Computed values

SnPbSi4Ge6 (Pm), -3% biaxial strain in the (010) plane by PBE => volume 24 Å³ per atom
WGeSi2O8 (Pmmm) by SCAN (remark: doubtful: it includes the strain energy of another functional's geometry) => formation enthalpy -2.3 eV per atom
ordered Sn0.5Si0.5HfO4 (Cmm2) by PBEsol => volume 11 Å³ per atom
TaWSe4 (P-3m1), -0.5% biaxial strain in the (0001) plane by r²SCAN+D3(BJ) => D(E) averaged from about 0.4 eV below to about 0.4 eV above EF 0.337 states/eV per atom, strain energy Es 0.818 meV/atom, average in-plane stress (σxx + σyy)/2 (tensile > 0) -1.175 GPa